Computed values

amorphous Si3N4 surface with 4.3 NH2 nm⁻² and 4.3 NH nm⁻², reaction N-H* + Ru(tmm)(CO)3 → N-Ru(CO)3(tmm·H)* (Ru(tmm)(CO)3 = tricarbonyl(trimethylenemethane)ruthenium) at a full inhibitor layer of butanoic acid (bound by nPrCOOH + NH2* → C4H7O2* + NH3; 4.3 per nm²), 1.16 nm² periodic slab, gas held at 10 Pa
functional: transition-state theory on HSE06-D3(BJ)//r2SCAN+rVV10
remark: not checked against measurements; from a constrained structure, not a true saddle; its edge-sharing tetrahedra may be unusually reactive; one patch of a glass that a learned potential made; the product can fall back, so it assumes a further step that takes 1 s; the slab has a lower form; the true top may be higher; with estimated vibrations
log10 of the site-normalised net rate (s⁻¹) at 150 °C, parallel reactions not considered: -36.3
log10 of the site-normalised net rate (s⁻¹) at 250 °C, parallel reactions not considered: -32.0
log10 of the site-normalised net rate (s⁻¹) at 350 °C, parallel reactions not considered: -29.0